DFT results

We ran PBEsol ΔSCF on HSE06 geometries on an O atom (bonded to 1 Si at 1.64 Å and 1 Sb at 2.02 Å with an angle of 144°; bonded to the added Sb; 0.3 Å into the amorphous HfO2 from the interface) at a Si dangling bond (backed by two Si and one O) with Sb in place of the Si (charge 0; 0.1 Å into the Si from the interface) in a stack of HfO2 on Si(001) (remark: atoms' shifts narrowly missed their lab check; one small model of the interface) and found that its core-level O 1s binding-energy shift (relative to the mean line inside the amorphous HfO2 without the defect) is 0.14 eV, its initial-state part of the O 1s shift (relative to the mean line inside the amorphous HfO2 without the defect) is 0.49 eV and its final-state (screening) part of the O 1s shift (relative to the mean line inside the amorphous HfO2 without the defect) is -0.35 eV.
We ran PBEsol ΔSCF on r2SCAN geometries on interstitial Co in m-hafnium(IV) oxide (charge -1, atom: O with 1 Co at 1.88 Å and 3 Hf at 2.07 to 2.18 Å, 1.9 Å from the defect) (remark: such values missed their lab check) and found that its core-level O 1s binding-energy shift (relative to the same site in the perfect crystal) is 0.53 eV and its core-level O 1s binding-energy shift (relative to the mean over O's sites in the perfect crystal) is 0.29 eV.
We ran HSE06 ΔSCF on r2SCAN geometries on an O atom (neighbours Zn at 1.94 Å (which has 4 O), Zn at 1.95 Å (4 O), Zn at 2.02 Å (4 O), In at 2.23 Å (6 O); 3.99 Å from the defect) at an O vacancy (charge 0; the missing O was bonded to 2 In and 2 Zn; nearest metals In at 1.2 Å, Zn at 2.0 Å, In at 2.5 Å, Zn at 2.7 Å and Zn at 3.6 Å) in amorphous In-Zn oxide (In:Zn = 1:5) (remark: not checked against measurements; a learned potential made the glass) and found that its core-level O 1s binding-energy shift (relative to its element's mean in the defect-free film) is -0.21 eV.
When an O atom (bonded to 1 H at 0.98 Å, 1 Si at 1.82 Å and 1 Hf at 2.20 Å; bonded to the added H; 0.6 Å into the amorphous SiO2 from the interface) at an O vacancy with added H (charge +3; 1.4 Å into the amorphous SiO2 from the interface) in a stack of o-phase Hf0.5Zr0.5O2(100) on an amorphous SiO2 layer is calculated with PBEsol ΔSCF on HSE06 geometries (remark: atoms' shifts narrowly missed their lab check; one small model of the interface; the alloy is an ordered stand-in; includes a wider rearrangement of the stack; atoms move off their sites; the passivant doesn't stay bonded at the defect), the core-level O 1s binding-energy shift (relative to the same atom without the defect) is 1.96 eV, the initial-state part of the O 1s shift (relative to the same atom without the defect) is 1.55 eV and the final-state (screening) part of the O 1s shift (relative to the same atom without the defect) is 0.41 eV.
When an O atom (neighbours In at 2.08 Å (which has 5 O), Zn at 2.17 Å (4 O), In at 2.17 Å (5 O), In at 2.23 Å (6 O); 2.51 Å from the defect) at an O vacancy (charge 0; the missing O was bonded to 1 In, 1 Ga and 2 Zn; nearest metals Ga at 1.5 Å, Zn at 1.7 Å, Zn at 2.1 Å, In at 2.4 Å and Zn at 3.4 Å) in amorphous multicomponent oxide with In, Ga and Zn cations in a mole ratio of 4:2:3 is calculated with HSE06 ΔSCF on r2SCAN geometries (remark: not checked against measurements; a learned potential made the glass), the core-level O 1s binding-energy shift (relative to its element's mean in the defect-free film) is 0.03 eV.
When a surface O atom (bonded to H and 3 La; donating an H bond to S; 0.7 Å below the adsorbate-free surface's top heavy atom) beside reacted H2S (split into SH (on La) and H (on O)) on hydroxylated hexagonal La2O3(0001), with 10.0 OH per nm² (coverage 0.83 per nm²) is calculated with PBEsol ΔSCF on r2SCAN+rVV10 geometries (remark: its lab check passed, but had no case like this; one of several forms of this termination; the surface is metastable, as it has a lower form; the substrate's O line converged slowly; other products may be lower; a little less sure, as it converged slowly), the core-level O 1s binding-energy shift (relative to the substrate's own line) is 1.85 eV.
When a Cu dopant on a Zn site neighboring a Ga dopant on a Zn site in wurtzite zinc monoxide (charge 0, atom: O with 1 Ga at 1.88 Å and 3 Zn at 2.01 to 2.03 Å, 1.9 Å from the defect) is calculated with r2SCAN ΔSCF (remark: such values missed their lab check), the core-level O 1s binding-energy shift (relative to the perfect crystal) is 0.62 eV, the initial-state part of the O 1s shift (relative to the perfect crystal) is 0.58 eV and the final-state (screening) part of the O 1s shift (relative to the perfect crystal) is 0.04 eV.
We ran HSE06 ΔSCF on an O atom (bonded to 1 Si at 1.57 Å and 1 Hf at 2.10 Å with an angle of 139°; 2.6 Å from the defect's centre; 1.8 Å into the amorphous SiO2 from the SiO2/HfO2 interface nearest the channel's lower face) at interstitial H (charge -1; 2.0 Å into the amorphous SiO2 from the Si0.75Ge0.25/SiO2 interface at the channel's lower face) in a stack of HfO2/SiO2 gate stack on Si0.75Ge0.25(001) biaxially strained to Si (remark: atoms' shifts narrowly missed their lab check; one small model of the interface; the alloy is an ordered stand-in; atoms move off their sites) and found that its core-level O 1s binding-energy shift (relative to the same atom without the defect) is -2.38 eV.
When an O atom (neighbours Ga at 1.91 Å (which has 5 O), Ga at 1.93 Å (5 O), In at 2.31 Å (5 O), In at 2.50 Å (6 O); 2.71 Å from the defect) at interstitial H (charge -1; as H on metal; nearest metals In at 1.8 Å, In at 2.1 Å, Ga at 2.7 Å, In at 3.2 Å and Ga at 3.4 Å) in amorphous InGaO_x (In/Ga = 1/1) is calculated with HSE06 ΔSCF on r2SCAN geometries (remark: not checked against measurements; a learned potential made the glass; usually not the lowest form at this charge; includes a lasting rearrangement of the glass; without the cell's charged background, about 0.2 eV higher per unit of positive charge), the core-level O 1s binding-energy shift (relative to its element's mean in the defect-free film) is -0.09 eV.
We ran r2SCAN ΔSCF on r2SCAN+rVV10 geometries on an O atom (bonded to H and C, and to Si of the surface; donating an H bond to N) of intact adsorbed EtOH on amorphous Si3N4 with 4.3 F and 4.3 NH per nm² (coverage 0.86 per nm²) (remark: not checked against measurements; one small patch, and a learned potential made the glass; the surface is metastable, as it has a lower form) and found that its core-level O 1s binding-energy shift (relative to O bonded to H and C in gaseous EtOH) is -0.07 eV, its initial-state part of the O 1s shift (relative to O bonded to H and C in gaseous EtOH) is 1.99 eV and its final-state (screening) part of the O 1s shift (relative to O bonded to H and C in gaseous EtOH) is -2.06 eV.
We ran PBEsol ΔSCF on HSE06 geometries on an O atom (bonded to 2 Si at 1.60 to 1.70 Å with an angle of 132°; 3.4 Å from the defect's centre; 1.7 Å into the Si0.5Ge0.5 from the interface) at interstitial H (charge -1; 3.3 Å into the Si0.5Ge0.5 from the interface) in a stack of SiO2 on Si0.5Ge0.5(001) biaxially strained to the Si lattice constant (remark: atoms' shifts narrowly missed their lab check; one small model of the interface; the alloy is an ordered stand-in; includes this model's interface dipole) and found that its core-level O 1s binding-energy shift (relative to the mean line inside the amorphous SiO2 without the defect) is -2.54 eV, its initial-state part of the O 1s shift (relative to the mean line inside the amorphous SiO2 without the defect) is -1.06 eV and its final-state (screening) part of the O 1s shift (relative to the mean line inside the amorphous SiO2 without the defect) is -1.48 eV.
When an O atom (bonded to 3 Hf at 2.01 to 2.07 Å; 2.4 Å from the defect's centre; 1.2 Å into the amorphous HfO2 from the SiO2/HfO2 interface nearest the channel's lower face) at interstitial H (charge -1; 0.3 Å into the amorphous HfO2 from the SiO2/HfO2 interface nearest the channel's lower face) in a stack of HfO2/SiO2/(110) Si heterostructure is calculated with r2SCAN ΔSCF on HSE06 geometries (remark: atoms' shifts narrowly missed their lab check; one small model of the interface; includes this model's interface dipole), the core-level O 1s binding-energy shift (relative to the mean line inside the amorphous SiO2 on the channel's upper face without the defect) is -1.98 eV.
We ran HSE06 ΔSCF on an O atom (bonded to 1 Al at 1.96 Å and 2 Zr at 1.99 to 2.13 Å; 2.3 Å from the defect's centre; 0.9 Å into the amorphous ZrO2 from the interface) at an O vacancy (charge 0; 1.1 Å into the amorphous Al2O3 from the interface) in a stack of amorphous ZrO2 on an amorphous Al2O3 substrate (remark: atoms' shifts narrowly missed their lab check; one small model of the interface) and found that its core-level O 1s binding-energy shift (relative to the same atom without the defect) is 0.11 eV.
When an O atom (bonded to 2 Hf at 2.05 to 2.30 Å and 2 Zr at 2.10 to 2.46 Å; 2.5 Å from the defect's centre; 4.1 Å into the orthorhombic Hf0.5Zr0.5O2 from the electrode's outer plane that the polarization points away from) at an O vacancy (4.0 Å into the orthorhombic Hf0.5Zr0.5O2 from the electrode's outer plane that the polarization points away from) in a stack of TiN(111)/orthorhombic Hf0.5Zr0.5O2/TiN(111) stack with 5.6 additional O atoms per nm² is calculated with PBEsol ΔSCF on r2SCAN geometries (remark: atoms' shifts narrowly missed their lab check; one small model of the interface; the oxide has a head-to-head domain wall; the shift's zero is unsure by a few tenths of an eV), the core-level O 1s binding-energy shift (relative to the mean line 3 to 5.5 Å from the metal in the orthorhombic Hf0.5Zr0.5O2 without the defect) is -0.34 eV, the initial-state part of the O 1s shift (relative to the mean line 3 to 5.5 Å from the metal in the orthorhombic Hf0.5Zr0.5O2 without the defect) is -0.22 eV and the final-state (screening) part of the O 1s shift (relative to the mean line 3 to 5.5 Å from the metal in the orthorhombic Hf0.5Zr0.5O2 without the defect) is -0.12 eV.
We ran r2SCAN ΔSCF on an O atom (of a hydroxyl; neighbours Ga at 1.89 Å (which has 5 O), Zn at 1.95 Å (4 O); H at 0.985 Å; 0.99 Å from the defect) at interstitial H (charge -1; as a hydroxyl; nearest metals Zn at 2.4 Å, Zn at 2.5 Å, Ga at 2.5 Å, In at 2.8 Å and Ga at 3.0 Å) in amorphous multicomponent oxide with In, Ga and Zn cations in a mole ratio of 2:1:3 (remark: a learned potential made the glass; metals trap two of the electrons, and in HSE06 such forms are almost never as stable as charge +1; includes a lasting rearrangement of the glass; without the cell's charged background, about 0.2 eV higher per unit of positive charge) and found that its core-level O 1s binding-energy shift (relative to its element's mean in the defect-free film) is 0.96 eV.
When an O atom (bonded to C, and to Ga of the surface) of intact adsorbed acetylacetone (enol) on clean β-Ga2O3(010) slab (coverage 0.73 per nm²) is calculated with HSE06 ΔSCF on r2SCAN+rVV10 geometries (remark: not checked against measurements; the surface is metastable, as it has a lower form; at best metastable, as a reacted form is lower; a bond of the surface opens), the core-level O 1s binding-energy shift (relative to O bonded to C in gaseous Hacac) is 0.57 eV.